{"compound": "GeSi2N4", "space_group": "Cc", "system": "neutral N vacancy (site 1 of 4), 28-atom cell", "method": "PBE", "mean outward shift of the defect site's first shell of neighbours [Å]": -0.060, "largest shift of a host atom [Å]": 0.283}
{"compound": "1T-PtSe2", "space_group": "P-3m1", "system": "neutral V_{Pt} center, 27-atom host supercell", "method": "PBE+D3(BJ)", "remark": "doubtful: the cell, or its vacuum, may be too small for this result", "mean outward shift of the defect site's first shell of neighbours [Å]": 0.095, "largest shift of a host atom [Å]": 0.321}
{"compound": "ZrSnS4", "space_group": "Imma", "system": "neutral S vacancy (next to 1 Sn and 2 Zr), 24-atom cell", "method": "r2SCAN", "mean outward shift of the defect site's first shell of neighbours [Å]": 0.091, "largest shift of a host atom [Å]": 0.489}
{"compound": "FeCo6Pt", "space_group": "P4/mmm", "system": "neutral V_{Co} center (next to 8 Co and 4 Pt), 32-atom host supercell", "method": "PBEsol", "mean outward shift of the defect site's first shell of neighbours [Å]": -0.010, "largest shift of a host atom [Å]": 0.085}
{"compound": "zuktamrurite (FeP2)", "system": "neutral P_{Fe} center, 24-atom host supercell", "method": "r2SCAN", "mean outward shift of the defect site's first shell of neighbours [Å]": 0.101, "largest shift of a host atom [Å]": 0.134}
{"compound": "Ge3Si3N8", "space_group": "R-3m", "system": "neutral Ge vacancy (4-fold site), 28-atom cell", "method": "PBE", "mean outward shift of the defect site's first shell of neighbours [Å]": 0.165, "largest shift of a host atom [Å]": 0.198}
{"compound": "YScAlN3", "space_group": "Pm", "system": "neutral V_{N} center (site 3 of 6), 24-atom host supercell", "method": "PBE", "mean outward shift of the defect site's first shell of neighbours [Å]": 0.084, "largest shift of a host atom [Å]": 0.123}
{"compound": "TiMo", "space_group": "Cmmm", "system": "neutral V_{Mo} center, 32-atom host supercell", "method": "LDA", "remark": "doubtful: a label or description may not fit the structure that was computed", "mean outward shift of the defect site's first shell of neighbours [Å]": -0.021}
{"compound": "rhombohedral Cr2Se3", "system": "neutral V_{Cr} center (site 1 of 3), 30-atom host supercell", "method": "PBE", "mean outward shift of the defect site's first shell of neighbours [Å]": 0.002, "largest shift of a host atom [Å]": 0.198}
{"compound": "Li2SnWO6", "space_group": "R3", "system": "neutral V_{W} center, 40-atom host supercell", "method": "PBEsol", "mean outward shift of the defect site's first shell of neighbours [Å]": 0.219, "largest shift of a host atom [Å]": 0.381}
{"compound": "NaSbTe2", "space_group": "R-3m", "system": "neutral Te-on-Na antisite, 28-atom cell", "method": "r2SCAN", "mean outward shift of the defect site's first shell of neighbours [Å]": -0.042, "largest shift of a host atom [Å]": 0.098}
{"compound": "ReRuB4", "space_group": "P-6m2", "system": "neutral V_{B} center (site 2 of 2), 24-atom host supercell", "method": "r2SCAN", "mean outward shift of the defect site's first shell of neighbours [Å]": -0.026, "largest shift of a host atom [Å]": 0.040}
{"compound": "YIn3N4", "space_group": "Pm-3m", "system": "neutral In_{Y} center, 32-atom host supercell", "method": "LDA", "mean outward shift of the defect site's first shell of neighbours [Å]": -0.040, "largest shift of a host atom [Å]": 0.040}
{"compound": "A15 Mo3Ga", "system": "neutral V_{Mo} center, 32-atom host supercell", "method": "PBE", "mean outward shift of the defect site's first shell of neighbours [Å]": -0.015, "largest shift of a host atom [Å]": 0.089}
{"compound": "Hf2TiCN2", "space_group": "P-3m1", "system": "neutral V_{Ti} center, 24-atom host supercell", "method": "PBEsol", "mean outward shift of the defect site's first shell of neighbours [Å]": 0.099, "largest shift of a host atom [Å]": 0.100}
{"compound": "In3GaSb4", "space_group": "P-43m", "system": "neutral V_{Sb} center, 32-atom host supercell", "method": "PBE", "mean outward shift of the defect site's first shell of neighbours [Å]": -0.230, "largest shift of a host atom [Å]": 0.636}